Compound; Symmetry; measured; Theory; Remark; Total magnetic moment per atom [μ_B/atom]
Fe3O3(OH)3·H2O; P2_12_12_1; -; r2SCAN+U+rVV10; -; 0.00
NiGe(BO3)2; R-3; -; r2SCAN+U; the magnetic order is undecided; 0.20
ordered Hf0.875Zr0.125O2; P1; -; PBE0; -; 0.00
scandium vanadium chromium germanide Sc2VCr2Ge4; Pnma; -; r²SCAN; -; 0.00
Cu2Hg2O5; P1; -; r2SCAN+rVV10; -; 0.00
MgIn2Te4; I-42m; -; r2SCAN+rVV10; -; 0.00
hafnium titanium chromium germanide HfTi2Cr3Ge3; Pnma; -; r²SCAN; -; 0.00
cobalt gallium germanide Co3GaGe2; P6/mmm; -; r²SCAN; -; 0.00
iron cobalt tin germanide Fe7Co10SnGe2; I4/mmm; -; r²SCAN; -; 1.87
gold iridium oxide Au2IrO3; Pmn2_1; -; r²SCAN; the magnetic order is undecided; 0.01
ferrosoferric oxide; R-3; Fe3O4 (inverse spinel, Fd-3m): saturation moment per atom 0.583 μB; HSE06; -; 0.00
beryllia; Pbca; -; r²SCAN; -; 0.00
magnesium gallium carbide MgGa2C2; P3; -; r²SCAN; -; 0.00
BiZn2RhO5; Cm; -; r2SCAN+rVV10; -; 0.00
Li2Mg9Ni4HfO16; I4/mmm; -; r²SCAN; -; 0.00
BaPd3Si5; R3m; -; r²SCAN; -; 0.00
tin; Im-3m; -; r²SCAN; -; 0.00
LiScGeS4; P4_122; -; r2SCAN+rVV10; -; 0.00
hafnium titanium boride Hf5Ti2B2; P2_1; -; r²SCAN; -; 0.00
MgTi(BO3)2; P-31c; -; r2SCAN+U; -; 0.00
gold aluminum titanium sulfide AuAl2TiS5; Pc; -; r2SCAN+rVV10; -; 0.00
scandium manganese aluminum boride Sc2Mn3Al2B3; C2/m; -; r²SCAN; the magnetic order is undecided; 0.00
CoSiTe4; P2_1; -; r2SCAN+rVV10; -; 0.00
manganese molybdenum oxide Mn3MoO6; R3; -; r²SCAN; -; 0.00
tulameenite (FePt2Cu); -; -; r²SCAN; -; 0.95
Fe5Al4 intermetallic; I4/mmm; -; r²SCAN; -; 1.38
manganese cobalt phosphide Mn2Co12P7; P2_1/m; -; r²SCAN; -; 0.60
AgWOF5; C2/c; -; r²SCAN; -; 0.00
SrGePN3; Cmc2_1; -; r2SCAN+rVV10; -; 0.00
molybdenum germanide Mo3Ge2; P321; -; r²SCAN; -; 0.00
sodium manganese aluminum oxide NaMn3AlO8; P2_1; -; HSE06; the magnetic order is undecided; 0.00
FeAs2O4; P4_2/mbc; -; r2SCAN+U+rVV10; -; 0.00